Calculations on the reaction NH2* + H* → NH3(g) (recombinative desorption) at an adatom and the nearest rest atom (N-H and Al-NH2) on otherwise H-covered AlN(0001)-2×2 with N adatoms (cell area 1.00 nm²) with RPBE//r2SCAN+rVV10 (remark: r2SCAN+rVV10 missed its lab check on barriers) yield an energy barrier of 1.96 eV, a reverse energy barrier from the product state before desorption of 0.18 eV and an overall ΔE‡ including the desorption step (greatest rise from any state to any that follows it) of 3.00 eV.

Calculations on an interstitial Br atom (Br_i) in α-aluminum(III) oxide (R-3c) (in the most stable geometry along its diffusion pathway) with PBEsol (remark: a rival form or path lies close; not checked against measurements) yield a min eig(Pij), elastic dipole tensor, q = +1, EF − E_VBM = 0 (positive for expansion) of 26.4 eV, an intermediate principal double-force moment of the defect (elastic dipole, positive = expansive), charge +1, Fermi level at the top of the valence band of 41.6 eV and a P_max(q = +1, EF = E_VBM), largest eigenvalue of the elastic dipole tensor (positive = expansion) of 48.1 eV.

Calculations on a Si atom (bonded to 3 Si at 2.38 to 2.43 Å; 0.0 Å from the defect's centre; 0.2 Å into the Si from the interface) at a Si dangling bond (backed by three Si) (charge -1; 0.2 Å into the Si from the interface) in a stack of Al2O3 layer on the (001) surface of silicon with PBEsol ΔSCF on HSE06 geometries (remark: atoms' shifts narrowly missed their lab check; one small model of the interface; the frozen core made Si's shifts 12% too large in test molecules) yield a Si 2p chemical shift relative to the same atom in the absence of the defect of -1.20 eV, an initial-state part of the defect-induced Si 2p BE shift (same atom, with vs. without the defect) of -0.95 eV and a Si 2p ΔBE, final-state part (with defect minus without, same atom) of -0.25 eV.

With HSE06 ΔSCF on r2SCAN+rVV10 geometries, we obtain for an F atom (in ClF2; bonded to Cl; F-Cl 1.64 Å) of reacted ClF3 (split into ClF2HO (with OH from the slab, with no bond to the surface) and F (on Si)) on α-cristobalite SiO2(101) with 4.9 Q³ silanols/nm² (adsorbed at a surface density of 0.61 × 10¹⁴ per cm²) (remark: not checked against measurements; other products may be lower; less sure, as electrons probably drifted into a level that the hole pulls down) a F 1s core-level shift vs. the mean of the non-equivalent Cl-bonded F sites in gaseous ClF3 of -0.60 eV.

Calculations on the aqueous conversion of [Sr(C6H4O2)(H2O)6] (distorted dodecahedral, singlet, ligand bound by 2 phenolic O) to [Sr(C6H4O2)(H2O)7] (capped square antiprismatic, singlet, ligand bound by 2 phenolic O) (balanced by liquid water; ligand, in any protonation state: catecholate) with ωB97M-V/SMD//B3LYP-D4 with no outer waters (remark: not checked against measurements) yield a ΔG⦵ at 25 °C of 3.7 kJ/mol.

Calculations on the gas-phase reaction AlCl2(OSiMe3) → AlCl2 + OSiMe3 with a collision-limit estimate on r2SCAN-D4//PBE0-D3(BJ) (remark: not checked against measurements) yield a log10(k∞,max/s⁻¹) at 200 °C of -38.7, a log10(k∞,max/s⁻¹) at 300 °C of -28.6 and a log10(k∞,max/s⁻¹) at 400 °C of -21.4.

With transition-state theory on rev-vdW-DF2//r2SCAN+rVV10, we obtain for dichlorobis(cyclopentadienyl)hafnium adsorbed on a full inhibitor layer of aniline (bound by aniline → C6H6N* + ½ H2; 5.4 per nm²), less one molecule per cell, on Cu (111), bare (1.48 nm² surface unit cell, gas-phase pressure of 10 Pa) (remark: not checked against measurements; with estimated vibrations) a log₁₀ of the equilibrium fractional surface coverage of the undissociated molecule at 250 °C, reactions excluded of -9.0.

With r2SCAN+rVV10, we obtain for zinc blende Al0.67Sc0.33N with Be on 18.8% of the cation sites and compensating vacancies on 6.25% of the N sites (stress-free, one quasi-random Al23Sc16Be9N45 cell) a N effective coordination number of 3.4 and an average first-shell bond length of N of 1.872 Å.